Computed values

Within r2SCAN+rVV10, CaLaCuSe3 (space group Pnma) is found to have a nearest-neighbour bond length d(Cu–Se) of 2.41 Å, a nearest-neighbour bond length d(La–Se) of 3.00 Å and a nearest-neighbour bond length d(Ca–Se) of 3.01 Å.

Within r2SCAN+rVV10, C8H6BrIN2O3 (space group P-1, No. 2) is found to have a nearest-neighbour bond length d(H–N) of 1.02 Å, a nearest-neighbour bond length d(C–H) of 1.08 Å, a nearest-neighbour bond length d(O–N) of 1.22 Å, a nearest-neighbour bond length d(C–O) of 1.23 Å, a nearest-neighbour spacing d(C–C) of 1.39 Å and a nearest-neighbour bond length d(C–Br) of 1.88 Å.

Cd2Sb3I (space group C2/c, No. 15) was studied in r2SCAN+rVV10, where its nearest-neighbour bond length d(Cd–Sb) equals 2.80 Å and its nearest-neighbour bond length d(Cd–I) equals 2.97 Å.

Within r2SCAN+U+rVV10, CsMn2GeI8 (space group C2/m, No. 12) is found to have a nearest-neighbour bond length d(Mn–I) of 2.65 Å, a nearest-neighbour bond length d(Ge–I) of 2.86 Å and a nearest-neighbour bond length d(Cs–I) of 3.81 Å.

Within r2SCAN+rVV10, C8H4ClN2OTl (space group P21/c, No. 14) is found to have a nearest-neighbour bond length d(C–H) of 1.08 Å, a nearest-neighbour bond length d(C–N) of 1.16 Å, a nearest-neighbour bond length d(O–N) of 1.32 Å, a nearest-neighbour spacing d(C–C) of 1.38 Å, a nearest-neighbour bond length d(C–Cl) of 1.74 Å and a nearest-neighbour bond length d(Tl–O) of 2.59 Å.

Within r2SCAN, In5Ga7 (space group P1, No. 1) is found to have a nearest-neighbour spacing d(Ga–Ga) of 2.58 Å and a nearest-neighbour bond length d(In–Ga) of 2.82 Å.

NaCdPuCl6 (space group P-31c) was studied in r2SCAN+rVV10, where its nearest-neighbour bond length d(Cd–Cl) equals 2.63 Å, its nearest-neighbour bond length d(Pu–Cl) equals 2.73 Å and its nearest-neighbour bond length d(Na–Cl) equals 2.80 Å.

Zr2Zn2Ga (space group P4/mbm, No. 127) was studied in r2SCAN, where its nearest-neighbour spacing d(Zn–Zn) equals 2.43 Å, its nearest-neighbour bond length d(Zn–Ga) equals 2.56 Å and its nearest-neighbour bond length d(Zr–Zn) equals 2.79 Å.

HfSbTe (space group Immm, No. 71) was studied in r2SCAN+rVV10, where its nearest-neighbour spacing d(Sb–Sb) equals 2.80 Å and its nearest-neighbour bond length d(Hf–Te) equals 2.92 Å.

Within r2SCAN, Y3Mg3Pd2Pt (space group P-62m) is found to have a nearest-neighbour bond length d(Mg–Pt) of 2.73 Å, a nearest-neighbour bond length d(Mg–Pd) of 2.85 Å and a nearest-neighbour bond length d(Y–Pt) of 3.01 Å.

Within r2SCAN, In2GaSn3 (space group Cmmm) is found to have a nearest-neighbour bond length d(Ga–Sn) of 2.92 Å and a nearest-neighbour bond length d(In–Sn) of 3.27 Å.

Within r2SCAN, Ag3Ga6Al (space group P-3m1, No. 164) is found to have a nearest-neighbour bond length d(Ga–Al) of 2.72 Å, a nearest-neighbour spacing d(Ga–Ga) of 2.75 Å and a nearest-neighbour bond length d(Ag–Ga) of 2.76 Å.

Ce6US12 (space group R-3, No. 148) was studied in r2SCAN+rVV10, where its nearest-neighbour bond length d(U–S) equals 2.61 Å and its nearest-neighbour bond length d(Ce–S) equals 2.77 Å.

Within r2SCAN, NiPt6Al (space group Fmmm, No. 69) is found to have a nearest-neighbour bond length d(Ni–Pt) of 2.67 Å, a nearest-neighbour bond length d(Pt–Al) of 2.67 Å and a nearest-neighbour spacing d(Pt–Pt) of 2.70 Å.

Within r2SCAN+rVV10, HgMnTe2 (space group R3m, No. 160) is found to have a nearest-neighbour bond length d(Mn–Te) of 2.72 Å and a nearest-neighbour bond length d(Hg–Te) of 3.38 Å.

La2PtTe (space group P63/mmc, No. 194) was studied in r2SCAN+rVV10, where its nearest-neighbour bond length d(La–Pt) equals 2.97 Å and its nearest-neighbour bond length d(La–Te) equals 3.34 Å.

Within r2SCAN, Li4RuTcO6 (space group C2) is found to have a nearest-neighbour bond length d(Tc–O) of 1.98 Å, a nearest-neighbour bond length d(Li–O) of 2.00 Å and a nearest-neighbour bond length d(Ru–O) of 2.00 Å.

Within r2SCAN, Mg3ZnS4 (space group P-43m) is found to have a nearest-neighbour bond length d(Zn–S) of 2.36 Å and a nearest-neighbour bond length d(Mg–S) of 2.44 Å.

BaBiCuSe3 (space group P21/m) was studied in r2SCAN+rVV10, where its nearest-neighbour bond length d(Cu–Se) equals 2.45 Å, its nearest-neighbour bond length d(Bi–Se) equals 2.88 Å and its nearest-neighbour bond length d(Ba–Se) equals 3.25 Å.

Within r2SCAN, ScCuSi (space group P63/mmc, No. 194) is found to have a nearest-neighbour bond length d(Cu–Si) of 2.33 Å and a nearest-neighbour bond length d(Sc–Cu) of 2.88 Å.

Within r2SCAN+rVV10, RbLiPaS3 (space group P21/m, No. 11) is found to have a nearest-neighbour bond length d(Li–S) of 2.41 Å, a nearest-neighbour bond length d(Pa–S) of 2.64 Å and a nearest-neighbour bond length d(Rb–S) of 3.40 Å.

MgAgIn14 (space group P4/mmm, No. 123) was studied in r2SCAN, where its nearest-neighbour bond length d(Ag–In) equals 3.19 Å, its nearest-neighbour spacing d(In–In) equals 3.21 Å and its nearest-neighbour bond length d(Mg–In) equals 3.23 Å.

Within r2SCAN, TiNb6In2 (space group C2/m, No. 12) is found to have a nearest-neighbour spacing d(Nb–Nb) of 2.64 Å, a nearest-neighbour bond length d(Ti–Nb) of 2.90 Å and a nearest-neighbour bond length d(Nb–In) of 2.92 Å.

Within r2SCAN, ScRh5Zn4 (space group P4/mmm) is found to have a nearest-neighbour bond length d(Rh–Zn) of 2.59 Å and a nearest-neighbour bond length d(Sc–Rh) of 2.70 Å.